First-principles data

| Formula | System | Theory | Remark | ΔBE(Si 2p) vs. the interior average of defect-free 4H-SiC [eV] |
|---|---|---|---|---|
| 4H-SiC with a nitrided SiO2 dielectric on its polar faces | Si atom (bonded to 1 H at 1.48 Å and 3 C at 1.87 to 1.90 Å; bonded to the added H; 0.7 Å into the 4H-SiC from the interface at the Si face (0001) of 4H-SiC) at an O vacancy with added 2 H (charge 0; 1.3 Å into the amorphous SiO2 from the interface at the Si face (0001) of 4H-SiC) in a stack | r²SCAN ΔSCF on HSE06 geometries | atoms' shifts narrowly missed their lab check; one small model of the interface; the frozen core made Si's shifts 12% too large in test molecules | -0.22 |